Formula, Symmetry, Method, Result, lab value
monoclinic Cr2 Nb2 O13 Ti3, "P2/m, monoclinic", r2SCAN+U, volumetric mass density 4.49 g/cm³, -
cubic Ba2 Cr1 O6 Ta1, "Fm-3m, cubic", r2SCAN+U, volumetric mass density 7.66 g/cm³, -
cubic B1 Lu1 Ni4 Zr1, "F-43m, cubic", r²SCAN, volumetric mass density 8.43 g/cm³; E_coh 5.09 eV atom⁻¹; D(EF) 0.982 per eV per atom, -
Cs3AgCoO4, Immm, r²SCAN, volumetric mass density 4.40 g/cm³; energy relative to competing phases 43 meV atom⁻¹; E_coh 3.56 eV atom⁻¹, -
orthorhombic B4 Nb3, "Immm, orthorhombic", PBE, volumetric mass density 7.27 g/cm³; E_coh 7.36 eV atom⁻¹; D(EF) 0.30 per eV per atom, "density = 7.28 g/cm³ (orthorhombic, theoretical density from lattice)"
rhombohedral Ca2 Mn6 N6 Sr1, "R-3, rhombohedral", r2SCAN+rVV10, volumetric mass density 4.98 g/cm³; energy relative to competing phases 65 meV atom⁻¹; E_coh 4.48 eV atom⁻¹, -
trigonal yttrium oxide fluoride, -, r2SCAN+rVV10, volumetric mass density 5.28 g/cm³; energy relative to competing phases -31 meV atom⁻¹; E_coh 6.96 eV atom⁻¹, "density = 5.23 g/cm³ (rhombohedral, powder, X-ray density, X-ray diffraction)"
tetragonal Ca1 Eu1 F4, "I4_1/amd, tetragonal", r²SCAN, volumetric mass density 4.99 g/cm³; energy relative to competing phases 16 meV atom⁻¹; E_coh 5.45 eV atom⁻¹, -
tetragonal Be1 Mn1 O4 Si1, "I-4, tetragonal", r2SCAN+U, volumetric mass density 3.39 g/cm³; energy relative to competing phases 58 meV atom⁻¹, -
tetragonal Rb1 Te2 Tl1, "I4/mcm, tetragonal", PBE, volumetric mass density 5.74 g/cm³; energy relative to competing phases 43 meV atom⁻¹; E_coh 2.43 eV atom⁻¹, -
tetragonal Ba2 Nb5 O9, "P4/mmm, tetragonal", PBE, volumetric mass density 6.76 g/cm³; energy relative to competing phases -10 meV atom⁻¹; E_coh 6.74 eV atom⁻¹; D(EF) 0.17 per eV per atom, -
tetragonal Ge1 Hf1 V1, "P4/nmm, tetragonal", r²SCAN, volumetric mass density 10.20 g/cm³; energy relative to competing phases -102 meV atom⁻¹; E_coh 5.66 eV atom⁻¹; D(EF) 0.36 per eV per atom, -
BaCuSF, P4/nmm, r²SCAN, volumetric mass density 5.51 g/cm³; energy relative to competing phases -11 meV atom⁻¹; E_coh 4.72 eV atom⁻¹, -
trigonal barium manganese niobate (Ba3MnNb2O9), "P-3m1, trigonal", r2SCAN+U, volumetric mass density 6.27 g/cm³, "density = 6.337 g/cm³ (perovskite, theoretical density from lattice constants)"
trigonal nickel(III) fluoride (NiF3), "P312, trigonal", r2SCAN+U, volumetric mass density 4.65 g/cm³, -
orthorhombic B2 La1 Pt2, "Fddd, orthorhombic", r²SCAN, volumetric mass density 11.40 g/cm³; energy relative to competing phases 175 meV atom⁻¹; E_coh 6.25 eV atom⁻¹; D(EF) 0.43 per eV per atom, -